FeSi-type PdAl by EAM (force field) (remark: without LO-TO splitting) → top zone-centre optical mode 293 cm-1
NiZrO3 (R-3), +1% biaxial strain in the (10-10) plane by rigid-ion Morse (force field) → strain energy 1.932 meV/atom, half-trace of the in-plane stress tensor (compression negative) 2.612 GPa